Relaxed structures from a DFT study of Ga on Al's site next to N on O's site in Al2O3 (R-3c)

They can include metastable forms and reference structures, such as a clean host or a free molecule. Learned potentials proposed many of the starting structures, and made any amorphous part.

A periodic cell (Al75GaNO113, net moment 1 μB), relaxed in DD-r2SCAN (32.2% exact exchange):
190
Lattice="4.7188 10.8976 -4.2966 7.0782 -9.5354 -4.2966 -11.797 -1.3622 -4.2966" pbc="T T T"
O -0.72 -1.473 -11.821
O 1.636 0.109 -11.826
O -0.915 1.361 -11.823
Al 0.001 0.001 -10.989
Al 0.003 -2.726 -10.505
Al -2.356 1.36 -10.504
Al 2.361 1.362 -10.511
O -1.635 -5.34 -9.664
O -3.805 -4.086 -9.666
O 0.912 -4.087 -9.665
O -1.635 -2.838 -9.669
O 3.083 -2.833 -9.665
O -3.997 -1.254 -9.669
O 0.728 -1.257 -9.672
O 5.441 -1.244 -9.667
O -1.447 -0.015 -9.686
O 3.273 0.001 -9.67
O 0.726 1.246 -9.687
O -3.99 1.252 -9.66
O 5.44 1.253 -9.667
O -1.637 2.835 -9.676
O 3.089 2.835 -9.678
O -3.804 4.081 -9.655
O 0.92 4.082 -9.68
O -1.643 5.344 -9.678
Al -0.001 -5.451 -8.829
Al -4.72 -5.448 -8.83
Al -2.359 -1.368 -8.837
Al 2.364 -1.362 -8.831
Al 7.079 -1.352 -8.83
Al -4.718 2.719 -8.823
Al 0.001 2.715 -8.84
Al 4.718 2.724 -8.831
Al -2.36 6.811 -8.832
Al -4.721 -8.172 -8.36
Al -2.36 -4.091 -8.355
Al 2.345 -4.083 -8.351
Al -4.722 -0.005 -8.358
Al 0.005 -0.017 -8.374
Al 4.721 -0.001 -8.357
Al 9.439 0.001 -8.355
Al -2.354 4.088 -8.356
Al 2.365 4.091 -8.366
Al -4.719 8.171 -8.356
O -0.736 1.438 -7.583
O 1.477 2.709 -7.554
O -0.706 4.022 -7.572
O -0.916 -9.537 -7.523
O -3.083 -8.286 -7.53
O -5.443 -6.701 -7.522
O -0.726 -6.701 -7.521
O -3.275 -5.451 -7.521
O 1.438 -5.447 -7.513
O -5.444 -4.198 -7.52
O -0.725 -4.198 -7.517
O 3.984 -4.183 -7.504
O -3.086 -2.624 -7.519
O 1.634 -2.614 -7.516
O 6.358 -2.607 -7.513
O -5.635 -1.364 -7.52
O -0.915 -1.374 -7.527
O 3.808 -1.363 -7.519
O 8.527 -1.358 -7.516
O -3.089 -0.132 -7.526
O 1.641 -0.118 -7.525
O 6.356 -0.107 -7.519
O -5.435 1.472 -7.518
O 4.004 1.471 -7.52
O 8.714 1.473 -7.521
O -3.241 2.718 -7.481
O 6.165 2.726 -7.514
O -5.429 3.971 -7.513
O 3.998 3.978 -7.519
O 8.713 3.977 -7.517
O -7.796 5.559 -7.516
O -3.079 5.559 -7.516
O 1.643 5.565 -7.522
O -5.629 6.809 -7.517
O -0.916 6.822 -7.521
O -3.084 8.064 -7.519
Al -7.077 -6.813 -6.681
Al -2.362 -6.814 -6.688
Al 2.344 -6.809 -6.668
Al -4.725 -2.73 -6.683
Al -0.001 -2.727 -6.682
Al 4.721 -2.716 -6.674
Al 9.442 -2.72 -6.679
Al -2.337 1.301 -6.694
Al 2.373 1.349 -6.691
Al -7.075 1.362 -6.681
Al 7.079 1.362 -6.683
Al -4.713 5.449 -6.677
Al 0.004 5.472 -6.688
Al 4.719 5.451 -6.678
Al -2.363 9.537 -6.683
Al 2.354 -9.533 -6.203
Al -4.72 -5.453 -6.207
Al 4.708 -5.451 -6.183
Al -0.005 -5.447 -6.205
Al -7.084 -1.365 -6.21
Al -2.366 -1.387 -6.211
Al 2.358 -1.365 -6.205
Al 7.08 -1.363 -6.207
Al -9.44 2.728 -6.205
Al -4.707 2.719 -6.193
Ga 0.028 2.747 -6.182
Al 4.721 2.726 -6.206
Al -2.359 6.819 -6.207
Al 2.365 6.815 -6.205
Al 7.081 6.808 -6.2
O 3.075 -8.063 -5.362
O 0.909 -6.808 -5.366
O 5.63 -6.811 -5.369
O -1.637 -5.558 -5.371
O 3.074 -5.554 -5.354
O 7.799 -5.559 -5.372
O -8.716 -3.977 -5.368
O -3.998 -3.981 -5.37
O 0.721 -3.978 -5.367
O 5.437 -3.975 -5.364
O -6.169 -2.725 -5.374
O -1.447 -2.733 -5.37
O 3.271 -2.723 -5.365
O -8.719 -1.473 -5.374
O -4.003 -1.481 -5.372
O 0.72 -1.478 -5.369
O 5.444 -1.473 -5.368
O -6.367 0.106 -5.372
O -1.646 0.081 -5.38
O 3.095 0.103 -5.373
O -3.835 1.334 -5.366
O 0.95 1.311 -5.367
O -8.527 1.363 -5.375
O 5.635 1.363 -5.369
O -6.354 2.612 -5.369
O 3.082 2.616 -5.373
N -1.662 2.657 -5.358
O -4 4.204 -5.355
O 5.445 4.196 -5.366
O 0.772 4.273 -5.361
O -1.437 5.478 -5.362
O 3.287 5.458 -5.367
O 0.729 6.728 -5.372
O 5.448 6.702 -5.364
O 3.085 8.288 -5.371
O 0.914 9.541 -5.369
Al 4.715 -8.173 -4.534
Al -2.362 -4.089 -4.532
Al 2.354 -4.083 -4.526
Al -9.442 -0.001 -4.541
Al -4.742 -0.017 -4.533
Al -0.017 -0.009 -4.536
Al 4.722 -0.002 -4.535
Al 2.384 4.097 -4.525
Al -2.372 4.152 -4.481
Al 4.72 8.174 -4.533
Al -4.719 -2.725 -4.062
Al -0.001 -2.725 -4.058
Al 4.716 -2.726 -4.053
Al -7.083 1.363 -4.058
Al -2.432 1.362 -4.053
Al 2.361 1.357 -4.058
Al 0.014 5.468 -4.056
Al 4.731 5.453 -4.055
Al 2.358 -6.808 -4.05
O -0.747 1.279 -3.267
O 1.635 -5.338 -3.213
O -0.911 -4.083 -3.218
O 3.801 -4.087 -3.216
O -3.081 -2.831 -3.225
O 1.634 -2.834 -3.219
O -5.448 -1.255 -3.224
O 3.992 -1.253 -3.221
O -0.728 -1.247 -3.223
O -3.289 -0.008 -3.216
O 1.437 0.001 -3.217
O -5.451 1.25 -3.216
O 3.996 1.253 -3.224
O -3.106 2.844 -3.184
O 1.632 2.839 -3.232
O -0.913 4.109 -3.208
O 3.812 4.089 -3.221
O 1.647 5.347 -3.212
Al -2.364 -1.362 -2.384
Al 2.355 -1.363 -2.385
Al -0.007 2.731 -2.393
Al 0 -0.003 -1.913
O 0.912 -1.364 -1.075
O -1.637 -0.103 -1.082
O 0.716 1.474 -1.088

A periodic cell (Al75GaNO113, charge -1), relaxed in DD-r2SCAN (32.2% exact exchange):
190
Lattice="4.7188 10.8976 -4.2966 7.0782 -9.5354 -4.2966 -11.797 -1.3622 -4.2966" pbc="T T T"
O -0.727 -1.479 -11.815
O 1.634 0.039 -11.806
O -0.948 1.339 -11.819
Al 0.011 0.003 -10.982
Al 0 -2.725 -10.506
Al -2.359 1.356 -10.508
Al 2.344 1.394 -10.52
O -1.637 -5.341 -9.66
O -3.81 -4.077 -9.679
O 0.916 -4.088 -9.669
O -1.639 -2.833 -9.668
O 3.083 -2.834 -9.667
O -4 -1.252 -9.667
O 0.716 -1.267 -9.657
O 5.443 -1.257 -9.667
O -1.456 -0.007 -9.667
O 3.275 0.002 -9.666
O 5.456 1.247 -9.653
O -3.996 1.251 -9.668
O -1.641 2.833 -9.667
O -3.808 4.087 -9.668
O -1.647 5.343 -9.663
O 0.707 1.222 -9.633
O 3.107 2.804 -9.592
O 0.874 4.121 -9.603
Al 0.015 -5.453 -8.832
Al -4.726 -5.443 -8.833
Al -2.363 -1.357 -8.831
Al 2.358 -1.355 -8.838
Al 7.077 -1.364 -8.832
Al -4.718 2.723 -8.832
Al 0.002 2.72 -8.833
Al 4.728 2.72 -8.818
Al -2.361 6.813 -8.828
Al -2.357 -4.067 -8.363
Al 2.366 -4.08 -8.355
Al -4.721 0 -8.355
Al -0.001 0 -8.356
Al 4.714 0.001 -8.357
Al 9.436 -0.001 -8.355
Al -2.357 4.086 -8.356
Al 2.364 4.08 -8.388
Al -4.717 8.167 -8.356
Al -4.71 -8.182 -8.326
O -0.862 -9.561 -7.524
N -3.104 -8.355 -7.523
O -5.46 -6.679 -7.521
O -0.633 -6.687 -7.534
O -3.315 -5.366 -7.53
O 1.469 -5.433 -7.515
O -5.464 -4.178 -7.516
O -0.722 -4.193 -7.521
O 4 -4.194 -7.52
O -3.086 -2.601 -7.522
O 1.638 -2.613 -7.518
O 6.354 -2.615 -7.52
O -5.635 -1.36 -7.519
O -0.916 -1.362 -7.517
O 3.805 -1.364 -7.519
O 8.523 -1.362 -7.522
O -3.086 -0.106 -7.519
O 1.637 -0.114 -7.512
O 6.353 -0.114 -7.517
O -5.44 1.473 -7.523
O -0.73 1.469 -7.512
O 4.008 1.462 -7.494
O 8.7 1.465 -7.522
O -3.274 2.723 -7.52
O 1.441 2.724 -7.507
O 6.168 2.726 -7.514
O -5.439 3.976 -7.522
O -0.736 3.973 -7.502
O 4.001 3.978 -7.503
O 8.708 3.978 -7.516
O -7.804 5.555 -7.516
O -3.083 5.555 -7.517
O 1.645 5.561 -7.51
O -5.634 6.796 -7.524
O -0.91 6.806 -7.518
O -3.076 8.051 -7.518
Ga -2.383 -6.852 -6.809
Al -7.081 -6.809 -6.683
Al 2.361 -6.809 -6.684
Al -4.724 -2.722 -6.683
Al 0.001 -2.726 -6.683
Al 4.718 -2.723 -6.682
Al 9.432 -2.727 -6.684
Al -7.078 1.366 -6.684
Al -2.359 1.362 -6.682
Al 2.36 1.365 -6.684
Al 7.074 1.361 -6.682
Al -4.719 5.446 -6.683
Al 0.006 5.443 -6.685
Al 4.716 5.448 -6.682
Al -2.36 9.532 -6.68
Al 2.36 -9.537 -6.206
Al -0.001 -5.453 -6.203
Al -4.724 -5.447 -6.198
Al 4.723 -5.45 -6.205
Al -7.088 -1.357 -6.2
Al -2.36 -1.363 -6.209
Al 2.358 -1.359 -6.21
Al 7.074 -1.359 -6.21
Al -9.44 2.717 -6.199
Al -4.713 2.724 -6.21
Al 0 2.724 -6.21
Al 4.715 2.727 -6.203
Al -2.358 6.808 -6.208
Al 2.359 6.806 -6.209
Al 7.076 6.812 -6.208
O 3.086 -8.064 -5.372
O 0.925 -6.811 -5.365
O 5.626 -6.81 -5.367
O 3.087 -5.556 -5.368
O -1.618 -5.544 -5.353
O 7.787 -5.54 -5.395
O -8.716 -3.978 -5.37
O -4.001 -3.967 -5.366
O 0.725 -3.975 -5.37
O 5.435 -3.969 -5.373
O -6.169 -2.719 -5.366
O -1.447 -2.724 -5.371
O 3.269 -2.722 -5.37
O -8.724 -1.47 -5.371
O -3.994 -1.471 -5.372
O 0.72 -1.474 -5.373
O 5.437 -1.467 -5.373
O -6.339 0.108 -5.379
O -1.638 0.107 -5.374
O 3.081 0.109 -5.368
O -8.497 1.361 -5.394
O -3.801 1.361 -5.372
O 0.912 1.361 -5.37
O 5.634 1.364 -5.367
O -6.338 2.616 -5.382
O -1.638 2.613 -5.369
O 3.081 2.614 -5.365
O -3.99 4.198 -5.374
O 0.722 4.197 -5.367
O 5.444 4.197 -5.367
O -1.445 5.449 -5.368
O 3.274 5.45 -5.367
O 0.723 6.7 -5.37
O 5.441 6.699 -5.37
O 3.08 8.279 -5.37
O 0.913 9.531 -5.372
Al 4.721 -8.175 -4.534
Al -2.36 -4.091 -4.533
Al 2.359 -4.086 -4.534
Al -9.469 0.022 -4.51
Al -4.713 -0.003 -4.532
Al -0.002 0.001 -4.537
Al 4.716 0.003 -4.531
Al -2.357 4.085 -4.532
Al 2.359 4.087 -4.53
Al 4.717 8.172 -4.534
Al 2.361 -6.81 -4.06
Al -4.717 -2.726 -4.058
Al -0.001 -2.725 -4.06
Al 4.712 -2.719 -4.057
Al -7.071 1.341 -4.065
Al -2.36 1.363 -4.06
Al 2.356 1.362 -4.057
Al 0 5.445 -4.058
Al 4.719 5.449 -4.059
O 1.636 -5.338 -3.222
O -0.909 -4.08 -3.215
O 3.798 -4.084 -3.222
O -3.081 -2.835 -3.222
O 1.636 -2.834 -3.223
O -5.431 -1.258 -3.217
O -0.727 -1.255 -3.226
O 3.99 -1.249 -3.221
O -3.269 -0.003 -3.224
O 1.443 -0.008 -3.236
O -5.428 1.248 -3.225
O -0.731 1.249 -3.235
O 3.997 1.252 -3.226
O -3.082 2.835 -3.223
O 1.637 2.835 -3.226
O -0.916 4.083 -3.224
O 3.807 4.091 -3.226
O 1.638 5.341 -3.227
Al -2.361 -1.366 -2.385
Al 2.355 -1.357 -2.382
Al 0 2.715 -2.373
Al -0.005 -0.007 -1.919
O 0.907 -1.375 -1.087
O -1.643 -0.118 -1.078
O 0.703 1.451 -1.121

A periodic cell (Al75GaNO113, charge +1), relaxed in r2SCAN:
190
Lattice="4.7594 10.9914 -4.332 7.1392 -9.6175 -4.332 -11.8986 -1.3739 -4.332" pbc="T T T"
O -0.735 -1.49 -11.927
O 1.645 0.105 -11.9
O -0.921 1.368 -11.91
Al -0.007 -0.015 -11.082
Al -0.012 -2.765 -10.6
Al -2.387 1.382 -10.597
Al 2.369 1.363 -10.562
O 0.917 -4.137 -9.76
O -1.662 -2.872 -9.76
O 3.113 -2.883 -9.764
O -4.035 -1.264 -9.754
O 0.706 -1.28 -9.75
O 5.477 -1.258 -9.751
O -1.482 -0.005 -9.763
O -1.653 2.864 -9.751
O 0.921 4.13 -9.751
O -1.654 5.39 -9.751
O -1.654 -5.388 -9.742
O -3.841 -4.126 -9.749
O 3.232 -0.015 -9.654
O 0.726 1.244 -9.698
O -4.029 1.266 -9.749
O 5.472 1.257 -9.75
O 3.101 2.861 -9.733
O -3.84 4.121 -9.749
Al -4.753 -5.503 -8.903
Al -0.006 -5.505 -8.913
Al 2.336 -1.47 -8.913
Al -2.407 -1.396 -8.921
Al 7.141 -1.369 -8.911
Al -4.757 2.749 -8.901
Al -0.013 2.764 -8.9
Al 4.757 2.755 -8.902
Al -2.382 6.872 -8.911
Al -4.763 -8.246 -8.415
Al 2.394 -4.173 -8.436
Al -2.389 -4.13 -8.429
Al -4.754 0.013 -8.42
Al -0.111 0.01 -8.448
Al 4.763 -0.009 -8.43
Al 9.516 -0.002 -8.434
Al -2.388 4.128 -8.423
Al 2.378 4.142 -8.425
Al -4.765 8.245 -8.422
O -0.93 -9.63 -7.552
O -3.118 -8.367 -7.563
O -5.492 -6.758 -7.58
O -0.732 -6.759 -7.571
O -3.3 -5.5 -7.58
O 1.451 -5.502 -7.568
O -5.484 -4.237 -7.576
O -0.729 -4.236 -7.587
O 4.044 -4.246 -7.581
O -3.119 -2.65 -7.577
O 1.688 -2.709 -7.614
O 6.43 -2.642 -7.588
O -5.67 -1.369 -7.574
O -0.984 -1.404 -7.634
O 3.882 -1.405 -7.583
O 8.601 -1.374 -7.591
O -3.115 -0.107 -7.581
O 6.413 -0.115 -7.587
O -5.488 1.489 -7.574
O -0.765 1.513 -7.58
O 4.064 1.475 -7.576
O 8.789 1.486 -7.594
O -3.311 2.757 -7.581
O 1.415 2.81 -7.587
O 6.218 2.753 -7.58
O -5.49 4.013 -7.583
O -0.747 4.032 -7.577
O 4.022 4 -7.571
O 8.789 4.014 -7.583
O -7.873 5.608 -7.59
O -3.113 5.613 -7.59
O 1.64 5.619 -7.586
O -5.687 6.869 -7.589
O -0.925 6.88 -7.584
O -3.118 8.14 -7.574
N 1.413 -0.233 -7.311
Al 0.017 -2.741 -6.836
Al -4.763 5.495 -6.75
Al -7.138 -6.868 -6.739
Al -2.384 -6.876 -6.74
Al 2.373 -6.874 -6.731
Al 4.824 -2.799 -6.741
Al 9.514 -2.752 -6.744
Al -4.759 -2.747 -6.738
Al -7.133 1.379 -6.721
Al -2.397 1.387 -6.739
Ga 2.347 1.395 -6.735
Al 7.141 1.373 -6.744
Al -0.006 5.511 -6.743
Al 4.76 5.464 -6.713
Al -2.37 9.613 -6.744
Al 2.377 -9.618 -6.255
Al -4.762 -5.496 -6.259
Al 0 -5.478 -6.263
Al 4.759 -5.514 -6.252
Al -2.38 -1.362 -6.268
Al 2.627 -1.382 -6.264
Al 7.147 -1.373 -6.26
Al -4.764 2.748 -6.255
Al -2.381 6.867 -6.264
Al -7.139 -1.368 -6.237
Al -9.514 2.742 -6.24
Al 4.77 2.74 -6.241
Al -0.027 2.792 -6.246
Al 2.37 6.859 -6.248
Al 7.144 6.864 -6.247
O 0.852 -1.022 -5.984
O 3.102 -8.132 -5.413
O 5.682 -6.877 -5.411
O 0.914 -6.848 -5.404
O -1.643 -5.586 -5.413
O 3.104 -5.602 -5.411
O 7.87 -5.613 -5.403
O -8.799 -4.008 -5.422
O -4.026 -4.005 -5.421
O 5.497 -4.025 -5.414
O 0.741 -3.901 -5.419
O 3.333 -2.768 -5.401
O -6.215 -2.744 -5.409
O -1.376 -2.696 -5.412
O -8.798 -1.483 -5.409
O -4.021 -1.485 -5.414
O 5.502 -1.496 -5.409
O -6.408 0.109 -5.395
O -1.647 0.127 -5.426
O -8.593 1.372 -5.388
O -3.842 1.377 -5.411
O 5.697 1.376 -5.406
O -6.407 2.633 -5.404
O -1.667 2.648 -5.407
O 3.145 2.659 -5.363
O -4.029 4.224 -5.411
O 5.494 4.235 -5.413
O 0.731 4.259 -5.411
O -1.459 5.503 -5.414
O 3.302 5.495 -5.403
O 0.726 6.772 -5.423
O 5.488 6.765 -5.428
O 3.119 8.357 -5.446
O 0.925 9.617 -5.425
O 3.175 0.093 -5.344
O 0.894 1.5 -5.316
Al 4.758 -8.25 -4.58
Al -2.397 -4.116 -4.585
Al 2.389 -4.118 -4.569
Al -9.523 0 -4.557
Al -4.757 0 -4.572
Al -0.012 0.115 -4.579
Al -2.373 4.128 -4.569
Al 2.378 4.132 -4.552
Al 4.759 8.244 -4.58
Al 4.805 0.002 -4.539
Al 2.379 -6.864 -4.086
Al -4.76 -2.742 -4.093
Al 4.776 -2.749 -4.073
Al -7.143 1.368 -4.072
Al -2.398 1.388 -4.087
Al 2.411 1.395 -4.067
Al 0.009 5.492 -4.097
Al 4.757 5.494 -4.077
Al -0.06 -2.855 -3.995
O 1.638 -5.365 -3.256
O -3.09 -2.853 -3.272
O 1.632 -2.814 -3.302
O -0.685 -1.267 -3.329
O -3.298 0.001 -3.254
O 1.457 -0.005 -3.287
O -0.945 -4.174 -3.231
O 3.827 -4.115 -3.244
O -5.483 -1.263 -3.246
O 4.046 -1.27 -3.228
O -5.491 1.259 -3.236
O -0.743 1.265 -3.234
O 4.046 1.266 -3.215
O -3.116 2.86 -3.238
O 1.667 2.869 -3.215
O -0.915 4.118 -3.248
O 3.845 4.129 -3.227
O 1.651 5.386 -3.246
Al -2.374 -1.368 -2.426
Al 2.385 -1.363 -2.411
Al 0.007 2.755 -2.399
Al 0.011 0.007 -1.927
O 0.918 -1.372 -1.099
O -1.644 -0.12 -1.107
O 0.734 1.48 -1.082

A periodic cell (Al75GaNO113, net moment 1 μB), relaxed in r2SCAN:
190
Lattice="4.7594 10.9914 -4.332 7.1392 -9.6175 -4.332 -11.8986 -1.3739 -4.332" pbc="T T T"
O -0.726 -1.486 -11.919
O 1.65 0.11 -11.923
O -0.923 1.374 -11.92
Al 0.001 0.001 -11.081
Al 0.003 -2.749 -10.589
Al -2.376 1.372 -10.588
Al 2.381 1.374 -10.595
O 0.734 -1.268 -9.751
O -1.459 -0.016 -9.767
O 0.733 1.256 -9.766
O -1.651 2.86 -9.755
O 3.115 2.859 -9.757
O 0.927 4.117 -9.759
O -1.657 5.39 -9.758
O -1.649 -5.385 -9.743
O -3.837 -4.121 -9.745
O 0.92 -4.123 -9.744
O -1.649 -2.863 -9.749
O 3.11 -2.858 -9.745
O -4.032 -1.264 -9.749
O 5.488 -1.255 -9.746
O 3.302 0.001 -9.749
O -4.024 1.264 -9.739
O 5.487 1.264 -9.746
O -3.837 4.115 -9.734
Al -4.761 -5.495 -8.905
Al -0.001 -5.498 -8.903
Al -2.379 -1.379 -8.912
Al 2.385 -1.374 -8.905
Al 7.14 -1.363 -8.905
Al -4.762 2.743 -8.9
Al 0.001 2.738 -8.91
Al 4.758 2.748 -8.905
Al -2.38 6.87 -8.907
Al -4.762 -8.243 -8.426
Al -2.38 -4.127 -8.421
Al 2.366 -4.119 -8.417
Al -4.761 -0.004 -8.424
Al 0.006 -0.018 -8.441
Al 4.762 0 -8.424
Al 9.52 0.001 -8.421
Al -2.375 4.124 -8.423
Al 2.385 4.127 -8.432
Al -4.759 8.242 -8.422
O -0.925 -9.619 -7.585
O -3.11 -8.357 -7.592
O -5.49 -6.759 -7.584
O -0.732 -6.759 -7.582
O -3.303 -5.498 -7.583
O 1.45 -5.494 -7.574
O -5.49 -4.235 -7.582
O -0.731 -4.234 -7.579
O 4.02 -4.22 -7.568
O -3.112 -2.646 -7.581
O 1.649 -2.637 -7.578
O 6.413 -2.629 -7.575
O -5.684 -1.376 -7.582
O -0.922 -1.386 -7.59
O 3.841 -1.375 -7.581
O 8.601 -1.369 -7.578
O -3.114 -0.132 -7.587
O 1.655 -0.119 -7.587
O 6.411 -0.108 -7.581
O -0.743 1.449 -7.648
O -5.481 1.485 -7.581
O 4.037 1.484 -7.582
O 8.789 1.486 -7.583
O 1.488 2.733 -7.616
O 6.218 2.75 -7.576
O -5.476 4.005 -7.575
O 4.032 4.013 -7.581
O 8.789 4.011 -7.579
O -0.713 4.059 -7.636
O -7.863 5.608 -7.578
O -3.106 5.608 -7.578
O 1.658 5.614 -7.584
O -5.678 6.868 -7.579
O -0.923 6.881 -7.583
O -3.111 8.134 -7.581
O -3.267 2.742 -7.54
Al -7.137 -6.872 -6.738
Al -2.383 -6.873 -6.744
Al 2.363 -6.868 -6.725
Al -4.766 -2.753 -6.74
Al -0.001 -2.75 -6.739
Al 4.762 -2.741 -6.731
Al 9.524 -2.743 -6.735
Al -2.354 1.315 -6.747
Al -7.136 1.374 -6.738
Al 2.391 1.363 -6.748
Al 7.14 1.374 -6.739
Al -4.754 5.496 -6.735
Al 0.004 5.518 -6.745
Al 4.759 5.497 -6.735
Al -2.383 9.619 -6.74
Al 2.375 -9.614 -6.252
Al -4.76 -5.5 -6.256
Al -0.005 -5.494 -6.254
Al -7.145 -1.377 -6.259
Al -2.387 -1.399 -6.26
Al 2.378 -1.376 -6.254
Al 7.141 -1.374 -6.256
Al 4.761 2.749 -6.256
Al -9.521 2.752 -6.253
Al -2.379 6.878 -6.256
Al 2.385 6.875 -6.254
Al 4.747 -5.499 -6.234
Al -4.748 2.742 -6.242
Ga 0.019 2.77 -6.221
Al 7.142 6.867 -6.249
O 3.101 -8.132 -5.406
O 0.917 -6.867 -5.41
O 5.679 -6.87 -5.414
O -1.651 -5.606 -5.415
O 3.1 -5.602 -5.398
O 7.866 -5.607 -5.417
O -8.791 -4.011 -5.412
O -4.033 -4.015 -5.414
O 0.727 -4.012 -5.411
O 5.484 -4.01 -5.409
O -1.459 -2.756 -5.414
O -6.222 -2.749 -5.418
O 3.3 -2.746 -5.409
O -8.793 -1.486 -5.418
O -4.038 -1.495 -5.416
O 0.726 -1.491 -5.413
O 5.491 -1.486 -5.413
O -6.422 0.107 -5.416
O -1.66 0.08 -5.424
O 3.121 0.104 -5.417
O -3.87 1.345 -5.409
O 0.96 1.319 -5.41
O -8.601 1.375 -5.419
O 5.684 1.375 -5.414
O -6.409 2.635 -5.413
O 3.108 2.638 -5.417
N -1.683 2.675 -5.402
O -4.036 4.24 -5.399
O 5.49 4.232 -5.41
O 0.78 4.312 -5.405
O -1.449 5.525 -5.407
O 3.315 5.506 -5.411
O 0.735 6.786 -5.416
O 5.495 6.76 -5.408
O 3.111 8.361 -5.415
O 0.923 9.624 -5.413
Al 4.755 -8.242 -4.573
Al -2.382 -4.124 -4.571
Al 2.375 -4.118 -4.565
Al -9.523 -0.001 -4.58
Al -4.782 -0.017 -4.572
Al -0.018 -0.011 -4.576
Al 4.763 -0.002 -4.575
Al 2.405 4.132 -4.565
Al 4.761 8.244 -4.572
Al -2.391 4.184 -4.525
Al 2.378 -6.867 -4.081
Al -4.759 -2.748 -4.093
Al -0.001 -2.749 -4.09
Al 4.756 -2.75 -4.085
Al -7.144 1.375 -4.089
Al -2.452 1.377 -4.087
Al 2.382 1.369 -4.089
Al 0.014 5.516 -4.087
Al 4.771 5.5 -4.086
O -3.108 -2.855 -3.251
O -5.495 -1.265 -3.251
O -0.754 1.292 -3.296
O 4.031 1.264 -3.25
O 1.646 2.863 -3.259
O 1.65 -5.384 -3.239
O -0.919 -4.118 -3.245
O 3.834 -4.123 -3.242
O 1.648 -2.859 -3.246
O -0.733 -1.257 -3.249
O 4.027 -1.263 -3.248
O -3.317 -0.006 -3.243
O 1.449 0 -3.242
O -5.499 1.261 -3.242
O -3.133 2.869 -3.21
O -0.92 4.144 -3.237
O 3.844 4.124 -3.248
O 1.661 5.394 -3.238
Al -2.384 -1.372 -2.406
Al 2.377 -1.375 -2.406
Al -0.007 2.755 -2.415
Al 0.002 -0.005 -1.925
O 0.921 -1.376 -1.083
O -1.65 -0.104 -1.092
O 0.722 1.486 -1.098
